{"compound": "BeAsP", "space_group": "Pna21", "method": "HSE", "density [g/cm³]": 3.573, "mean distance to the nearest neighbour [Å]": 2.178, "lattice constant a [Å]": 8.840, "lattice constant b [Å]": 4.914, "lattice constant c [Å]": 4.918, "mean distance from the Be site to its 4 nearest neighbours [Å]": 2.206}
{"compound": "In4SnSb2Se", "space_group": "Aem2", "method": "r²SCAN", "density [g/cm³]": 5.452, "mean distance to the nearest neighbour [Å]": 2.784, "lattice constant a [Å]": 9.268, "lattice constant b [Å]": 9.249, "lattice constant c [Å]": 12.80}
{"compound": "BaNiGe2", "space_group": "Cmcm", "method": "r²SCAN", "density [g/cm³]": 6.511, "mean distance to the nearest neighbour [Å]": 2.650, "lattice constant a [Å]": 4.652, "lattice constant b [Å]": 17.54, "lattice constant c [Å]": 4.267, "mean distance from the Ba site to its 15 nearest neighbours [Å]": 3.414}
{"compound": "Si5Ge6C", "space_group": "P3m1, #156", "method": "r²SCAN", "density [g/cm³]": 4.095, "mean distance to the nearest neighbour [Å]": 2.295, "lattice constant a [Å]": 3.829, "lattice constant c [Å]": 18.78, "mean distance from the Si site to its 4 nearest neighbours [Å]": 2.357}
{"compound": "ZrV2Ti3Ge2Si", "space_group": "Amm2, #38", "method": "r²SCAN", "density [g/cm³]": 5.908, "mean distance to the nearest neighbour [Å]": 2.563, "lattice constant a [Å]": 3.563, "lattice constant b [Å]": 11.85, "lattice constant c [Å]": 6.792, "mean distance from the V site to its 11 nearest neighbours [Å]": 2.853}
{"compound": "scandium iodide (ScI3)", "space_group": "P63/m, #176", "method": "GGA-PBEsol", "density [g/cm³]": 4.358, "mean distance to the nearest neighbour [Å]": 2.887, "lattice constant a [Å]": 9.967, "lattice constant c [Å]": 3.770, "mean distance from the Sc site to its 9 nearest neighbours [Å]": 3.249, "measured": "ScI3 (R-3): density 4.7 g/cm³"}
{"compound": "Sc2Ir2Al", "space_group": "Immm", "method": "r²SCAN", "density [g/cm³]": 9.412, "mean distance to the nearest neighbour [Å]": 2.609, "lattice constant a [Å]": 4.030, "lattice constant b [Å]": 5.636, "lattice constant c [Å]": 7.788, "mean distance from the Ir site to its 10 nearest neighbours [Å]": 2.768}
{"compound": "ZrTi2Pt2NiGe3", "space_group": "Imm2", "method": "HSE", "density [g/cm³]": 9.174, "mean distance to the nearest neighbour [Å]": 2.496}
{"compound": "Ag2CuGa2", "space_group": "I4mm", "method": "r²SCAN", "density [g/cm³]": 8.815, "mean distance to the nearest neighbour [Å]": 2.617, "lattice constant a [Å]": 3.374, "lattice constant c [Å]": 13.86, "mean distance from the Ga site to its first shell of neighbours [Å]": 2.859}
{"compound": "indium nitride (InN)", "space_group": "P42/mnm, #136", "method": "r²SCAN", "density [g/cm³]": 6.541, "mean distance to the nearest neighbour [Å]": 2.135, "lattice constant a [Å]": 6.069, "lattice constant c [Å]": 3.552, "mean distance from the N site to its 4 nearest neighbours [Å]": 2.166, "measured": "InN (P63mc): density 6.81 g/cm³ (298 K)"}
{"compound": "PtCo5Al6", "space_group": "Cmmm", "method": "GGA-PBEsol", "density [g/cm³]": 7.639, "mean distance to the nearest neighbour [Å]": 2.441, "lattice constant a [Å]": 4.051, "lattice constant b [Å]": 12.15, "lattice constant c [Å]": 5.755, "mean distance from the Pt site to its 8 nearest neighbours [Å]": 2.545}
{"compound": "Ti4PbSiN2", "space_group": "P-6m2", "method": "r²SCAN", "density [g/cm³]": 6.885, "mean distance to the nearest neighbour [Å]": 2.281, "lattice constant a [Å]": 3.100, "lattice constant c [Å]": 13.18, "mean distance from the Pb site to its 12 nearest neighbours [Å]": 3.051}
{"compound": "BaGe2", "space_group": "P6/mmm", "method": "GGA-PBEsol", "density [g/cm³]": 5.705, "mean distance to the nearest neighbour [Å]": 2.888, "lattice constant a [Å]": 4.463, "lattice constant c [Å]": 4.768, "shortest distance from Ba to another atom [Å]": 3.511, "measured": "BaGe2 (orthorhombic BaSi2 type, Pnma): density 5.14 g/cm³"}
{"compound": "CsKPH5", "space_group": "Cm, #8", "method": "HSE", "density [g/cm³]": 2.086, "mean distance to the nearest neighbour [Å]": 2.035, "lattice constant a [Å]": 8.073, "lattice constant b [Å]": 4.342, "lattice constant c [Å]": 9.453, "β of the conventional cell [°]": 92.16}
{"compound": "CsCaBiBr6", "space_group": "P-31c, #163", "method": "HSE", "density [g/cm³]": 3.613, "mean distance to the nearest neighbour [Å]": 2.967, "lattice constant a [Å]": 7.533, "lattice constant c [Å]": 16.11}
{"compound": "Cr2NiAg", "space_group": "P4/mmm, #123", "method": "GGA-PBEsol", "density [g/cm³]": 8.816, "mean distance to the nearest neighbour [Å]": 2.539, "lattice constant a [Å]": 3.590, "lattice constant c [Å]": 3.954, "mean distance from the Ag site to its 12 nearest neighbours [Å]": 2.626}
{"compound": "SbTl3", "space_group": "Pm-3m, #221", "method": "GGA-PBEsol", "density [g/cm³]": 10.66, "mean distance to the nearest neighbour [Å]": 3.433, "lattice constant a [Å]": 4.856, "mean distance from the Sb site to its 12 nearest neighbours [Å]": 3.433}
{"compound": "Cs3KAg2As2", "space_group": "Pm", "method": "HSE", "density [g/cm³]": 4.612, "mean distance to the nearest neighbour [Å]": 3.111, "lattice constant a [Å]": 6.721, "lattice constant b [Å]": 6.414, "lattice constant c [Å]": 6.993, "β of the conventional cell [°]": 106.3}
{"compound": "AgMnTe2", "space_group": "R3m", "method": "GGA-PBEsol", "remark": "not the ground state", "density [g/cm³]": 6.845, "mean distance to the nearest neighbour [Å]": 2.711, "lattice constant a [Å]": 4.045, "mean distance from the Te site to its first shell of neighbours [Å]": 2.764}
{"compound": "Y4GeBiSe2", "space_group": "Cmmm, #65", "method": "r²SCAN", "density [g/cm³]": 6.271, "mean distance to the nearest neighbour [Å]": 2.913}
{"compound": "NbOF2", "space_group": "P4/mmm", "method": "r²SCAN", "density [g/cm³]": 3.808, "mean distance to the nearest neighbour [Å]": 1.982, "lattice constant a [Å]": 4.083, "lattice constant c [Å]": 3.843, "mean distance from the Nb site to its 6 nearest neighbours [Å]": 2.002}
{"compound": "TiVNb16", "space_group": "C2/m", "method": "r²SCAN", "density [g/cm³]": 8.266, "mean distance to the nearest neighbour [Å]": 2.811, "lattice constant a [Å]": 10.39, "lattice constant b [Å]": 9.858, "lattice constant c [Å]": 6.561, "β of the conventional cell [°]": 108.6}
{"compound": "CrNiCo4Al2", "space_group": "R-3m, #166", "method": "r²SCAN", "density [g/cm³]": 7.395, "mean distance to the nearest neighbour [Å]": 2.436, "lattice constant a [Å]": 3.994, "lattice constant c [Å]": 19.53, "mean distance from the Ni site to its 8 nearest neighbours [Å]": 2.438}
{"compound": "Au4InGaAl2S8", "space_group": "Amm2, #38", "method": "HSE", "density [g/cm³]": 6.131, "mean distance to the nearest neighbour [Å]": 2.336, "lattice constant a [Å]": 7.678, "lattice constant b [Å]": 7.663, "lattice constant c [Å]": 11.81, "mean distance from the Au site to its 4 nearest neighbours [Å]": 2.520}
{"compound": "calcium fluoride (CaF2)", "space_group": "Fm-3m, #225", "system": "+1.5% biaxial strain in the (110) plane", "method": "HSE", "density [g/cm³]": 3.118, "mean distance to the nearest neighbour [Å]": 2.365, "shortest distance from Ca to its first shell of neighbours [Å]": 2.365, "longest distance from Ca to its first shell of neighbours [Å]": 2.399, "strain normal to the (110) plane [%]": -1.221, "measured": "unstrained CaF2 (fcc, Fm-3m): density 3.181 g/cm³"}
{"compound": "ScGa2Al2", "space_group": "I4/mmm, #139", "method": "r²SCAN", "density [g/cm³]": 4.441}
{"compound": "In2Ge2O5", "space_group": "P-3m1, #164", "method": "r2SCAN+rVV10", "density [g/cm³]": 6.316, "mean distance to the nearest neighbour [Å]": 2.237, "lattice constant a [Å]": 3.337, "lattice constant c [Å]": 12.40, "mean distance from the In site to its 3 nearest neighbours [Å]": 2.073}
{"compound": "YIrAl", "space_group": "P-62m, #189", "method": "GGA-PBEsol", "density [g/cm³]": 9.123, "mean distance to the nearest neighbour [Å]": 2.726, "lattice constant a [Å]": 6.994, "lattice constant c [Å]": 3.972, "mean distance from the Y site to its 15 nearest neighbours [Å]": 3.209}
{"compound": "tungsten (W)", "system": "-1.5% uniaxial strain along [110]", "method": "r²SCAN", "density [g/cm³]": 19.25, "mean distance to the nearest neighbour [Å]": 2.724, "shortest distance from W to its first shell of neighbours [Å]": 2.724, "longest distance from W to its first shell of neighbours [Å]": 2.760, "mean transverse strain [%]": 0.423, "measured": "unstrained W (cubic, Im-3m): density 19.3 g/cm³"}
{"compound": "MgS", "space_group": "P63mc", "method": "GGA-PBEsol", "density [g/cm³]": 2.077, "mean distance to the nearest neighbour [Å]": 2.445, "lattice constant a [Å]": 4.003, "lattice constant c [Å]": 19.48, "mean distance from the Mg site to its 4 nearest neighbours [Å]": 2.446, "measured": "MgS (cubic, Fm-3m): density 2.68 g/cm³ (theoretical density)"}
{"compound": "K2Ba2SbBi", "space_group": "P4mm", "method": "HSE", "density [g/cm³]": 3.715, "mean distance to the nearest neighbour [Å]": 3.462, "lattice constant a [Å]": 5.947, "lattice constant c [Å]": 8.639, "mean distance from the Ba site to its 4 nearest neighbours [Å]": 3.494}
{"compound": "Eu2Au4GaGe3", "space_group": "P-4m2", "method": "GGA-PBEsol", "density [g/cm³]": 11.37, "mean distance to the nearest neighbour [Å]": 2.690, "lattice constant a [Å]": 4.337, "lattice constant c [Å]": 10.71, "mean distance from the Eu site to its 16 nearest neighbours [Å]": 3.377}